First-principles data

Calculations on TaCo3 (I4/mmm, #139) with r2SCAN yield a mean Bader charge on tantalum atoms of 1.22 e and a mean Bader charge on cobalt atoms of -0.41 e.
Calculations on PrNiC2 (Amm2, #38) with r2SCAN yield a mean Bader charge on praseodymium atoms of 1.70 e, a mean Bader charge on nickel atoms of 0.09 e and a mean Bader charge on carbon atoms of -0.90 e.
With r2SCAN, we obtain for double perovskite Sr2YReO6 a mean Bader charge on strontium atoms of 1.62 e, a mean Bader charge on yttrium atoms of 2.18 e, a mean Bader charge on rhenium atoms of 2.57 e and a mean Bader charge on oxygen atoms of -1.33 e.
With r²SCAN+rVV10, we obtain for Y4GeBiTe2 (P2/m, #10) a mean Bader charge on yttrium atoms of 1.71 e, a mean Bader charge on germanium atoms of -2.17 e, a mean Bader charge on bismuth atoms of -1.75 e and a mean Bader charge on tellurium atoms of -1.46 e.
Calculations on Sc2Rh3Al (P4/mmm) with r2SCAN yield a mean Bader charge on scandium atoms of 1.57 e, a mean Bader charge on rhodium atoms of -1.65 e and a mean Bader charge on aluminum atoms of 1.82 e.
Calculations on ZrFe (Pm-3m) with r2SCAN yield a mean Bader charge on zirconium atoms of 1.23 e and a mean Bader charge on iron atoms of -1.23 e.
With r²SCAN+rVV10, we obtain for NaEu(C2O4)(SO3)·3H2O (P-1, #2) a mean Bader charge on sodium atoms of 0.89 e, a mean Bader charge on europium atoms of 2.20 e, a mean Bader charge on hydrogen atoms of 0.63 e, a mean Bader charge on carbon atoms of 1.75 e, a mean Bader charge on sulfur atoms of 2.64 e and a mean Bader charge on oxygen atoms of -1.30 e.
With r²SCAN+rVV10, we obtain for ordered Cs0.5K1.5CuP (Pm, #6) a mean Bader charge on cesium atoms of 0.65 e, a mean Bader charge on potassium atoms of 0.75 e, a mean Bader charge on copper atoms of -0.09 e and a mean Bader charge on phosphorus atoms of -1.36 e.
Calculations on K6RaBr8 (Fm-3m) with r²SCAN+rVV10 yield a mean Bader charge on potassium atoms of 0.84 e, a mean Bader charge on radium atoms of 1.56 e and a mean Bader charge on bromine atoms of -0.83 e.
Calculations on La5Se6 (C2/m) with r²SCAN+rVV10 yield a mean Bader charge on lanthanum atoms of 1.66 e and a mean Bader charge on selenium atoms of -1.38 e.
With r2SCAN, we obtain for Ti6MoRu5 (Immm, #71) a mean Bader charge on titanium atoms of 1.37 e, a mean Bader charge on molybdenum atoms of -0.83 e and a mean Bader charge on ruthenium atoms of -1.48 e.
With r2SCAN, we obtain for Ni5Cu2Sb (I4/mmm, #139) a mean Bader charge on nickel atoms of -0.08 e, a mean Bader charge on copper atoms of 0.02 e and a mean Bader charge on antimony atoms of 0.36 e.
Calculations on potassium ferricyanide (K3Fe(CN)6), 1M polytype with r2SCAN yield a mean Bader charge on potassium atoms of 0.89 e, a mean Bader charge on iron atoms of 1.22 e, a mean Bader charge on carbon atoms of 0.82 e and a mean Bader charge on nitrogen atoms of -1.47 e.
Calculations on Cu2Zn3(AsO4)4 (P1, #1) with r2SCAN yield a mean Bader charge on copper atoms of 1.36 e, a mean Bader charge on zinc atoms of 1.43 e, a mean Bader charge on arsenic atoms of 2.81 e and a mean Bader charge on oxygen atoms of -1.14 e.
Calculations on Ac2SI2 (R-3m, #166) with r²SCAN+rVV10 yield a mean Bader charge on actinium atoms of 1.64 e, a mean Bader charge on sulfur atoms of -1.79 e and a mean Bader charge on iodine atoms of -0.74 e.
With r2SCAN, we obtain for ordered Ba0.25Ca0.75F2 (Pm-3m, #221) a mean Bader charge on barium atoms of 1.69 e, a mean Bader charge on calcium atoms of 1.71 e and a mean Bader charge on fluorine atoms of -0.85 e.